COS on clean Rh(111), adsorbed without dissociation, 1.01/nm² by vdW-DF2 (remark: at best metastable, as a reacted form is lower in r2SCAN+rVV10) => d_min(S_ads-Rh_surf) 2.53 Å